Calculated properties

DFT (LDA) gives the point defect Ge_P (4-fold site) in gamma-triphosphorus pentanitride [Imm2, No. 44] (substituted fraction x = 1/12) (remark: doubtful: it includes the strain energy of another functional's geometry) a substitution energy of 3.7 eV.

DFT-r2SCAN predicts that Sc4AlInN6 [Cmmm, No. 65] (remark: doubtful) has a CBM effective mass of 0.31 m_0.

DFT-PBEsol gives the (110) face of FePtNi2 [Pmmm, No. 47] (4.2 Å thin film) a N(E) within ~0.2 eV of EF of 1.046 states/eV per atom, a spin polarization ratio near the Fermi energy of -56.66 % and a maximum site-projected spin moment of 2.970 μB.

PET-MAD-S 1.6 (machine-learned potential) predicts that Zr4TiC5 [C2/m, No. 12] has a volume per atom of 13 Å^3/atom.

DFT-PBEsol gives the (100) face of Nb2V2CN3 [Imm2, No. 44] (4.3 Å thin film) a N(E) within ~0.2 eV of EF of 0.948 states/eV per atom.

PBE+D3(BJ) gives an isolated sheet of In4TeSSe2 [Cm, No. 8] (2 ML) an energy of cleavage of 0.3 J/m2.

DFT-HSE06 predicts that the point defect P_S in Sn2SSe3 [P3m1, No. 156] (substituted fraction x = 1/4) (remark: doubtful: the step to a band edge, which was taken from another method's bands, may not hold here) has a calculated occupied-unoccupied gap of 0.000 eV.

DFT-PBEsol gives Sc3YAl2N6 [C2, No. 5] (remark: doubtful: it includes the strain energy of another functional's geometry) an excess enthalpy over a mechanical mixture of C2 ScYN2 and C2 ScAlN2 of 69.23 meV atom⁻¹.